Simulation summary

| Crystal | Space group | Functional | Si–neighbour distance averaged over the 8 closest atoms [Å] |
|---|---|---|---|
| GdPd₂GaSi₂ | Cmmm | DFT-PBEsol | 2.578 |